| Compound | System | Theory | Remark | Result |
|---|---|---|---|---|
| Ni(CH<sub>2</sub>CHCH<sub>2</sub>)<sub>2</sub> on Cl-precovered (5.7 nm⁻²) Ni-terminated δ-Ni<sub>2</sub>Si(100), b<a<c | 1.05 nm² cell | RPBE//rev-vdW-DF2 | the same calculation in rev-vdW-DF2 missed its lab check on clean surfaces | energy of adsorption (negative = exothermic) 0.59 eV |
| CoCp2 adsorbed on bare bixbyite In2O3(111) | coverage 0.56 per nm², intact | rev-vdW-DF2//r2SCAN+rVV10 | not checked against measurements; a self-trapped state could be lower; the gap nearly closes, so it's sensitive to the cell and method | adsorption energy, defined as E(adsorbate/surface) − E(surface) − E(free adsorbate) -1.86 eV |